DFT results

ωB97X-D3(BJ) run on post-reactive complex for ReCl5 + BH3 → ReHCl4 + BH2Cl (ligand exchange, gas phase), spin triplet finished: r_Re–Cl (bond cleaved in the reaction) = 3.78 Å, rhenium-chlorine bond order from Mayer analysis for the bond that the reaction breaks = 0.04, r_B–H (bond cleaved in the reaction) = 2.51 Å, boron-hydrogen bond order from Mayer analysis for the bond that the reaction breaks = 0.00, d(Re–H) for the bond formed by the reaction = 1.63 Å, Mayer bond order (MBO) of the Re–H bond created during the reaction = 0.91